TiW in Cmmm, +3% uniaxial strain along [010] by DFT (PBEsol) -> lowest q = 0 optical phonon frequency ν_opt (minus sign if imaginary) 152.9 cm^-1
Cs2CuCl4 in No. 139 by SevenNet-l3i5 (machine-learned potential) -> lowest q = 0 optical phonon frequency ν_opt (minus sign if imaginary) 20.81 cm^-1
perovskite CsCaCl3, ε_biax = -3% in the (110) plane by PET-MAD-S 1.6+D3(BJ) (machine-learned potential) -> lowest q = 0 optical phonon frequency ν_opt (minus sign if imaginary) 48.78 cm^-1
MoAg in No. 65, uniaxially strained by +2% along [001] by PET-OMAD-S (machine-learned potential) -> lowest q = 0 optical phonon frequency ν_opt (minus sign if imaginary) 38.44 cm^-1
BaPbHf2O6 in No. 123, ε_biax = -3% in the (001) plane by DFT (PBEsol) -> lowest q = 0 optical phonon frequency ν_opt (minus sign if imaginary) -95.42 cm^-1
Cd2HfTiO6 in No. 87 by SevenNet-0 (machine-learned potential) -> lowest q = 0 optical phonon frequency ν_opt (minus sign if imaginary) -177.9 cm^-1
TaMnZn in Ama2 by PET-OMat-S (machine-learned potential) -> lowest q = 0 optical phonon frequency ν_opt (minus sign if imaginary) 56.42 cm^-1
BiTeBr in P63mc by rVV10 -> lowest q = 0 optical phonon frequency ν_opt (minus sign if imaginary) 20.16 cm^-1
InSc2F9 in Cmmm by PET-MAD-S 1.6 (machine-learned potential) -> lowest q = 0 optical phonon frequency ν_opt (minus sign if imaginary) 58.17 cm^-1
wurtzite MgTe in P63mc by PET-MAD-S 1.6 (machine-learned potential) -> lowest q = 0 optical phonon frequency ν_opt (minus sign if imaginary) 42.84 cm^-1
Cu2ZrN2 in No. 164 by PET-OMAD-S (machine-learned potential) -> lowest q = 0 optical phonon frequency ν_opt (minus sign if imaginary) 107.4 cm^-1
Mg2ZrSnO6 in Fm-3m by DFT (PBE) -> lowest q = 0 optical phonon frequency ν_opt (minus sign if imaginary) -299.1 cm^-1
Sr2ScTaO6 in No. 15 by r²SCAN+D3(BJ) -> lowest q = 0 optical phonon frequency ν_opt (minus sign if imaginary) -57.71 cm^-1
ScYAl2O6 in P-3m1 by r2SCAN meta-GGA -> lowest q = 0 optical phonon frequency ν_opt (minus sign if imaginary) 126.1 cm^-1
RuSi in No. 187 by SevenNet-l3i5 (machine-learned potential) -> lowest q = 0 optical phonon frequency ν_opt (minus sign if imaginary) 268.1 cm^-1
CsCl in No. 221, ε_biax = -3% in the (110) plane by PET-OMAD-S (machine-learned potential) -> lowest q = 0 optical phonon frequency ν_opt (minus sign if imaginary) 84.81 cm^-1